gaseous PCl2(NiPr2), name: dichloro(diisopropylamino)phosphine by binary-encounter-Bethe (BEB) theory on G0W0 levels//ωB97X-D3(BJ) (remark: not checked against measurements) → Maxwellian electron-impact ionization rate coefficient at T_e = 2 eV 6.7e-16 m³/s, Maxwellian electron-impact ionization rate coefficient at T_e = 3 eV 5.7e-15 m³/s, Maxwellian electron-impact ionization rate coefficient at T_e = 5 eV 3.9e-14 m³/s, Maxwellian electron-impact ionization rate coefficient at T_e = 10 eV 2.1e-13 m³/s
gaseous SnMe4, name: tetramethyltin by binary-encounter-Bethe (BEB) theory on G0W0 levels//ωB97X-D3(BJ) (remark: not checked against measurements) → Maxwellian electron-impact ionization rate coefficient at T_e = 2 eV 4.6e-16 m³/s, Maxwellian electron-impact ionization rate coefficient at T_e = 3 eV 3.8e-15 m³/s, Maxwellian electron-impact ionization rate coefficient at T_e = 5 eV 2.5e-14 m³/s, Maxwellian electron-impact ionization rate coefficient at T_e = 10 eV 1.3e-13 m³/s
gaseous IrBr(CO), name: bromo(carbonyl)iridium by binary-encounter-Bethe (BEB) theory on G0W0 levels//ωB97X-D3(BJ) (remark: not checked against measurements) → Maxwellian electron-impact ionization rate coefficient at T_e = 2 eV 5.4e-16 m³/s, Maxwellian electron-impact ionization rate coefficient at T_e = 3 eV 4e-15 m³/s, Maxwellian electron-impact ionization rate coefficient at T_e = 5 eV 2.3e-14 m³/s, Maxwellian electron-impact ionization rate coefficient at T_e = 10 eV 1.1e-13 m³/s
gaseous Cr(CO)5(SMe2), name: pentacarbonyl(dimethyl sulfide)chromium by binary-encounter-Bethe (BEB) theory on G0W0 levels//ωB97X-D3(BJ) (remark: not checked against measurements) → Maxwellian electron-impact ionization rate coefficient at T_e = 2 eV 1.1e-15 m³/s, Maxwellian electron-impact ionization rate coefficient at T_e = 3 eV 6.5e-15 m³/s, Maxwellian electron-impact ionization rate coefficient at T_e = 5 eV 3.7e-14 m³/s, Maxwellian electron-impact ionization rate coefficient at T_e = 10 eV 1.9e-13 m³/s
gaseous InCl3(NHMe2), name: trichloro(dimethylamine)indium by binary-encounter-Bethe (BEB) theory on G0W0 levels//ωB97X-D3(BJ) (remark: not checked against measurements) → Maxwellian electron-impact ionization rate coefficient at T_e = 2 eV 4.4e-16 m³/s, Maxwellian electron-impact ionization rate coefficient at T_e = 3 eV 4.1e-15 m³/s, Maxwellian electron-impact ionization rate coefficient at T_e = 5 eV 2.9e-14 m³/s, Maxwellian electron-impact ionization rate coefficient at T_e = 10 eV 1.5e-13 m³/s
gaseous TaH2F, name: fluorodihydridotantalum by binary-encounter-Bethe (BEB) theory on G0W0 levels//ωB97X-D3(BJ) (remark: not checked against measurements) → Maxwellian electron-impact ionization rate coefficient at T_e = 2 eV 4.8e-16 m³/s, Maxwellian electron-impact ionization rate coefficient at T_e = 3 eV 2.9e-15 m³/s, Maxwellian electron-impact ionization rate coefficient at T_e = 5 eV 1.5e-14 m³/s, Maxwellian electron-impact ionization rate coefficient at T_e = 10 eV 6.4e-14 m³/s
gaseous Nb(vinyl)Cl4, name: tetrachloro(vinyl)niobium by binary-encounter-Bethe (BEB) theory on G0W0 levels//ωB97X-D3(BJ) (remark: not checked against measurements) → Maxwellian electron-impact ionization rate coefficient at T_e = 2 eV 4.7e-16 m³/s, Maxwellian electron-impact ionization rate coefficient at T_e = 3 eV 4.5e-15 m³/s, Maxwellian electron-impact ionization rate coefficient at T_e = 5 eV 3.2e-14 m³/s, Maxwellian electron-impact ionization rate coefficient at T_e = 10 eV 1.7e-13 m³/s
gaseous Nb(SiMe3)F4, name: tetrafluoro(trimethylsilyl)niobium by binary-encounter-Bethe (BEB) theory on Hartree-Fock orbitals with an ωB97M-V threshold (remark: not checked against measurements) → Maxwellian electron-impact ionization rate coefficient at T_e = 2 eV 2.5e-16 m³/s, Maxwellian electron-impact ionization rate coefficient at T_e = 3 eV 2.2e-15 m³/s, Maxwellian electron-impact ionization rate coefficient at T_e = 5 eV 1.6e-14 m³/s, Maxwellian electron-impact ionization rate coefficient at T_e = 10 eV 1e-13 m³/s